[r²SCAN] Nd₄O₄Se₃ (No. 38), (010) slab: adsorption energy of intact H₂ (r²SCAN) = -0.14 eV
[r²SCAN] TmMg7 (Cmcm), (001) surface: adsorption energy of intact H₂ (r²SCAN) = -0.21 eV
[r²SCAN] YNi₄B (yttrium nickel boride) (No. 191), (0001) slab: adsorption energy of intact H₂ (r²SCAN) = -0.30 eV
[r²SCAN] La4Zn2O (I4/mmm), (001) surface: adsorption energy of intact H₂ (r²SCAN) = -0.10 eV
[r²SCAN] BaGaAlTe4 (P4/nbm), (111) surface: adsorption energy of intact H₂ (r²SCAN) = -0.08 eV
[r²SCAN] Zr₅Ge₃ (zirconium germanide) (No. 193), (0001) slab: adsorption energy of intact H₂ (r²SCAN) = -0.32 eV
[r²SCAN] PdCuH (P4/nmm), (101) surface: adsorption energy of intact H₂ (r²SCAN) = -0.15 eV
[r²SCAN] ZnGa2SiAs4 (I-42m), (102) surface: adsorption energy of intact H₂ (r²SCAN) = -0.05 eV
[r²SCAN] BaPdTl₃ intermetallic (No. 107), (112) slab: adsorption energy of intact H₂ (r²SCAN) = -0.08 eV
[r²SCAN] LaSnO (lanthanum tin oxide) (No. 129), (201) slab: adsorption energy of intact H₂ (r²SCAN) = -0.06 eV
[r²SCAN] Zr₄BN₃ (No. 65), (201) slab: adsorption energy of intact H₂ (r²SCAN) = -0.19 eV
[r²SCAN] CaHgCd₂ intermetallic (No. 63), (041) slab: adsorption energy of intact H₂ (r²SCAN) = -0.09 eV